DFT results

r2SCAN meta-GGA predicts that SrZn2PtGe in No. 107 (on the lattice of SrMg2PtGe) has an electrical resistivity at 300 K of 31 uOhm cm.
r2SCAN meta-GGA predicts that Sr2ZnAl in No. 160 has an electrical resistivity at 300 K of 38 uOhm cm.
r2SCAN meta-GGA gives Sc2HfO in P63/mmc an electrical resistivity at 300 K of 83 uOhm cm.
r2SCAN meta-GGA gives RhCu2Al4 in No. 65 an electrical resistivity at 300 K of 8 uOhm cm.
DFT (PBEsol) gives Ti3Mo2 in No. 166 an electrical resistivity at 300 K of 47 uOhm cm.
DFT (PBEsol) predicts that Mg6ZnGa in Pm-3 has an electrical resistivity at 300 K of 16 uOhm cm.
r2SCAN meta-GGA predicts that W2MoC3 in No. 8 has an electrical resistivity at 300 K of 11 uOhm cm.
DFT (PBEsol) predicts that NbWCN in No. 6 (remark: doubtful) has an electrical resistivity at 300 K of 27 uOhm cm.